Computed values

At the HSE06 level, ZrSiNbN3 (space group P3m1, No. 156) shows a calculated energy band gap of 0.00 eV.
According to rSCAN, NbCoPb (space group F-43m) has a calculated energy band gap of 1.08 eV.
At the PBEsol level, MnIrCoGe (space group F-43m, No. 216) shows a calculated energy band gap of 0.00 eV.
At the GW (G0W0@r2SCAN) level, AsF4 (space group P1, No. 1) (at 1.5 GPa) shows a calculated energy band gap of 8.30 eV.